zinc blende Ge0.5Si0.5, Ca substituting for Ge / G₀W₀@r2SCAN + r2SCAN relaxation energies (remark: not converged with the cell's size; not checked against measurements) / trap level E_t − E_v (0/-1): 0.49 eV / trap level E_t − E_v (-1/-2): 0.75 eV
Ti_i (intralayer) in free-standing monolayer 1T-HfS2 / r2SCAN+rVV10 (remark: a carrier spreads over the cell; the same atoms are lower as another defect; such values missed their lab check) / trap level E_t − E_v (+1/0): 1.42 eV / trap depth E_c − E_t (+1/0): 0.21 eV / (+1/0) transition level referenced to vacuum: -5.29 eV
CuAu-I Ga0.5Al0.5As, O substituting for As, chemically ordered alloy / DD-RSH-CAM (remark: this method missed its lab check) / trap level E_t − E_v (+1/-1): 1.11 eV / trap depth E_c − E_t (+1/-1): 0.92 eV
oxygen interstitial in a-In2O3, site relaxing to a peroxide at q = 0, d(O–In) = 2.13, 2.32 Å on the first O and 2.18, 2.20, 2.47 Å on the second / HSE06 (remark: a learned potential made the glass; not checked against measurements, and a related check on crystals missed; one site in one model) / trap level E_t − E_v (0/-2): 0.96 eV
C atom at an interstitial site inside a suspended 2H-WS2 monolayer / dielectric-dependent range-separated hybrid r2SCAN (remark: the same atoms are lower as another defect; one charge is never the lowest in HSE06 (negative U); such values missed their lab check) / trap level E_t − E_v (+2/+1): 0.68 eV / trap depth E_c − E_t (+2/+1): 2.25 eV / (+2/+1) transition level referenced to vacuum: -5.75 eV / trap level E_t − E_v (+1/0): 0.29 eV / trap depth E_c − E_t (+1/0): 2.63 eV / (+1/0) transition level referenced to vacuum: -6.14 eV
adjacent top–bottom S vacancy pair in free-standing monolayer 1T-PtS2 / rev-vdW-DF2 (remark: an unsure charge correction; such values missed their lab check) / trap level E_t − E_v (+2/+1): -0.70 eV / trap depth E_c − E_t (+2/+1): 2.46 eV / (+2/+1) transition level referenced to vacuum: -7.27 eV
4H-SiC (P63mc), Ba on C's site, on the 2b site with 4 Si neighbours at a mean 1.88 Å / r2SCAN with HSE06 band edges (remark: a charge may not be stable; the host's gap may be too narrow) / trap level E_t − E_v (+2/+1): 1.94 eV / trap depth E_c − E_t (+2/+1): 1.20 eV / trap level E_t − E_v (+1/0): 2.11 eV / trap depth E_c − E_t (+1/0): 1.03 eV
Si2ON2 (Cmc21), vanadium (V, which isn't a vacancy) on Si's site / HSE06 (remark: less sure for a partly filled d or f shell; the carriers may be the host's own; a charge may not be stable; the host's gap may be too narrow; this method missed its lab check) / trap level E_t − E_v (-1/-2): 6.28 eV / trap depth E_c − E_t (-1/-2): 0.31 eV
alpha-N4Si3, P substituting for N, Wyckoff 6c, CN = 3 (Si), d_avg = 1.73 Å / G₀W₀@r2SCAN + r2SCAN relaxation energies (remark: the host's gap may be too narrow; not converged with the cell's size; not checked against measurements) / trap level E_t − E_v (+2/+1): 0.81 eV / trap level E_t − E_v (+1/0): 1.20 eV / trap level E_t − E_v (0/-2): 5.44 eV
an extra Ga atom in organosilicate glass (SiCOH) with one methyl group to each Si, mean over cells' lowest sites / r2SCAN+rVV10 on r2SCAN geometries (remark: not checked against measurements; the glass is a bond-switching model) / trap level E_t − E_v (+1/0): 3.90 eV
substitutional Hf on the S site in freestanding 2H-MoS2 monolayer / dielectric-dependent range-separated hybrid r2SCAN (remark: a charge is only barely stable; such values missed their lab check) / trap level E_t − E_v (0/-1): 2.73 eV / trap depth E_c − E_t (0/-1): 0.02 eV / (0/-1) transition level referenced to vacuum: -3.93 eV
substitutional Mg on the Mo site in freestanding 2H-MoTe2 monolayer / dielectric-dependent range-separated hybrid r2SCAN (remark: the defect holds the carrier little better than the perfect sheet does; such values missed their lab check) / trap level E_t − E_v (-1/-2): 1.72 eV / trap depth E_c − E_t (-1/-2): 0.18 eV / (-1/-2) transition level referenced to vacuum: -3.67 eV
C adatom on free-standing monolayer InSe / dielectric-dependent range-separated hybrid r2SCAN (remark: the same atoms are lower as another defect; such values missed their lab check) / trap level E_t − E_v (+1/0): 1.11 eV / trap depth E_c − E_t (+1/0): 2.07 eV / (+1/0) transition level referenced to vacuum: -5.84 eV / trap level E_t − E_v (0/-1): 2.22 eV / trap depth E_c − E_t (0/-1): 0.96 eV / (0/-1) transition level referenced to vacuum: -4.72 eV
ZnSe (zinc selenide), Sn substituting for Se / DD-RSH-CAM / trap level E_t − E_v (0/-1): 2.15 eV / trap depth E_c − E_t (0/-1): 0.93 eV / trap level E_t − E_v (-1/-2): 2.73 eV / trap depth E_c − E_t (-1/-2): 0.35 eV
GaAs (gallium arsenide), Cu interstitial / r2SCAN with HSE06 band edges + a hydrogenic model with r2SCAN's band mass (remark: a lower state may be missing; spin-orbit coupling matters here, and is left out; less sure for a partly filled d or f shell) / trap level E_t − E_v (+1/0): 1.35 eV / trap depth E_c − E_t (+1/0): 0.01 eV; vs expt.: GaAs (F-43m): defect level below the conduction band 0.07 eV (for Cu, interstitial, single donor)
a vacancy of Sn in free-standing monolayer SnSe (puckered) / r2SCAN+rVV10 + spin-orbit coupling (remark: a shallow level, mostly set by the cell's size; depends on the cell's size; one charge is never the lowest in HSE06 (negative U); such values missed their lab check) / trap level E_t − E_v (-1/-2): 0.56 eV / trap depth E_c − E_t (-1/-2): 0.74 eV / (-1/-2) transition level referenced to vacuum: -4.08 eV
ordered Hf0.5Zr0.5O2 (Cmmm, No. 65), Ge substituting for Zr / HSE06 (remark: a charge may not be stable; the carriers may be the host's own; the host's gap may be too narrow) / trap level E_t − E_v (+2/+1): 0.39 eV / trap depth E_c − E_t (+2/+1): 4.93 eV
yttrium aluminum garnet (Al5O12Y3), Sb substituting for Al, Wyckoff 16a site, 6-fold coordinated by O, mean neighbour distance 1.92 Å / G₀W₀@r2SCAN + r2SCAN relaxation energies (remark: the host's gap may be too narrow; not converged with the cell's size; not checked against measurements) / trap level E_t − E_v (+2/0): 4.69 eV
interstitial Y in a-SiCN:H with 39 at.% H, cell average, taking the minimum-energy configuration from each cell / r2SCAN+rVV10 on r2SCAN geometries (remark: not checked against measurements; the glass is a bond-switching model) / trap level E_t − E_v (+3/+1): 0.19 eV / trap level E_t − E_v (+1/0): 2.83 eV
m-HfO2, Co interstitial, lowest-energy configuration for each charge state / HSE06 (remark: not checked against measurements) / trap level E_t − E_v (+3/+2): 1.05 eV / d(E_T − E_V)/dp, +3/+2 level: -12 meV/GPa / linear pressure coefficient of E_CBM − ε(+3/+2): 12 meV/GPa
Cu interstitial in a-Na2Si2O5, cell average, taking the minimum-energy configuration from each cell / PBEsol on r2SCAN geometries (remark: not checked against measurements; a learned potential made the glass) / trap level E_t − E_v (+2/+1): 0.49 eV / trap level E_t − E_v (+1/-1): 3.08 eV
H adatom on free-standing monolayer SnO / r2SCAN+rVV10 + spin-orbit coupling (remark: such values missed their lab check) / trap level E_t − E_v (+1/-1): 1.77 eV / trap depth E_c − E_t (+1/-1): 1.64 eV / (+1/-1) transition level referenced to vacuum: -4.09 eV
Sn_Ga point defect in suspended monolayer GaTe / r2SCAN+rVV10 + spin-orbit coupling (remark: such values missed their lab check) / trap level E_t − E_v (+1/0): 1.03 eV / trap depth E_c − E_t (+1/0): 0.68 eV / (+1/0) transition level referenced to vacuum: -4.38 eV / trap level E_t − E_v (0/-1): 1.51 eV / trap depth E_c − E_t (0/-1): 0.20 eV / (0/-1) transition level referenced to vacuum: -3.90 eV
ZnO (zinc oxide), oxygen divacancy (V_O–V_O), lowest-energy configuration for each charge state / DD-r2SCAN (remark: the pair may not be bound; its two charges lie on unlike sites or axes; not checked against measurements) / trap level E_t − E_v (+2/0): 2.22 eV / d(E_T − E_V)/dp, +2/0 level: -66 meV/GPa / linear pressure coefficient of E_CBM − ε(+2/0): 82 meV/GPa